Crystal  Space group  System  Theory  Remark  Result
Ge(100)-(2×1), with one H on each dimer atom  -  etch step (*Ge)2(*GeH)GeBr + HF(g) → (*Ge)2GeBrF + *GeH2 (HF breaking the Ge-Ge dimer bond), 1.28 nm² cell  transition-state theory on RPBE//r2SCAN+rVV10  r2SCAN+rVV10 missed its lab check on barriers  log10 of the rate of crossing the barrier in s⁻¹ (from the gas at 1 Torr, per free site, 25 °C) -22.7; log10 of the rate of crossing the barrier in s⁻¹ (from the gas at 1 Torr, per free site, 250 °C) -11.6; log10 of the rate of crossing the barrier in s⁻¹ (from the gas at 1 Torr, per free site, 600 °C) -5.5
cubic yttrium oxide  Ia3̄, cubic  Al-N pair (Al_Y–N_O), charge 0, C1 symmetry, atom: the defect's Al, with 3 O and 1 N as neighbours  DFT-r2SCAN  -  on-site force constant (stiffest axis, with all other atoms held) 19.3 eV/Å²; on-site force constant (middle axis, with all other atoms held) 17.0 eV/Å²; on-site force constant (softest axis, with all other atoms held) 14.9 eV/Å²
cubic carbon (C)  Fd3̄m, cubic  interstitial N (Nᵢ), net spin 1 μB at charge 0 and 0 μB at charge -1  HISS  -  mass-weighted displacement ΔQ between the charge states (0/-1) 0.24 amu^½ Å; largest displacement of an atom between the charge states (0/-1) 0.02 Å
amorphous ternary oxide containing indium and gallium in a mole ratio of 1 to 1  -  O atom (bonded to 1 In and 2 Ga; 3.97 Å from the defect) at interstitial H (charge +1; as a hydroxyl; nearest metals Ga at 2.3 Å, Ga at 2.5 Å, In at 2.7 Å, In at 2.8 Å and Ga at 3.3 Å)  HSE06 on r2SCAN geometries  such values missed their lab check; a learned potential made the glass; includes a lasting rearrangement of the glass  quadrupole coupling C_Q of ¹⁷O 5.64 MHz